crystal	symmetry	method	mean distance from Si to its 6 nearest neighbours [Å]	mean distance from Ge to its 6 nearest neighbours [Å]
Mg$_2$SiGeO$_6$	C2/m, No. 12	r²SCAN	1.814	1.896